DFT results

At the r²SCAN level, KNaAsH [#156] (remark: without LO-TO splitting) shows a top zone-centre optical mode of 1984 1/cm. At the PET-OMAD-S (machine-learned potential) level, CdRh$_2$Zn [#225] (remark: without LO-TO splitting) shows a top zone-centre optical mode of 217 1/cm. According to HSE, MgZrN$_2$ [#141] (remark: without LO-TO splitting) has a top zone-centre optical mode of 566 1/cm. According to MACE-MPA-0 (machine-learned potential), Pb$_3$Sn$_2$HgTe$_6$ [#12] (remark: without LO-TO splitting) has a top zone-centre optical mode of 103 1/cm. According to r²SCAN, CuIn$_2$BiSe$_2$ [#119] (remark: without LO-TO splitting) has a top zone-centre optical mode of 196 1/cm. At the PET-OMat-S+D3(BJ) (machine-learned potential) level, ScBiO$_4$ [#13] (remark: without LO-TO splitting) shows a top zone-centre optical mode of 645 1/cm. According to PET-OMAD-S (machine-learned potential), Na3BiSe4 [Cmmm] (remark: without LO-TO splitting) has a top zone-centre optical mode of 199 1/cm. According to HSE, ScZrRuFe [#216] ((001)-plane biaxial strain: -2.25%, cell clamped out of plane) (remark: without LO-TO splitting) has a top zone-centre optical mode of 298 1/cm.